Computed values

At the r2SCAN level, a V$_\text{Cu}^{0}$ center (next to 3 Ag and 9 Cu) in Cu$_{4}$Ag$_{5}$ (P$\bar{3}$m1, trigonal) (supercell of 36 atoms) shows a density of states within about 0.4 eV of the Fermi energy of 0.278 states/eV per atom. At the PBEsol level, Nb substituting for Si in thortveitite (Sc2Si2O7) (C2/m) (1 in 8) shows a net magnetic moment of the simulation cell (spin only) of 1 μB and a largest on-site spin moment of 0.329 μB.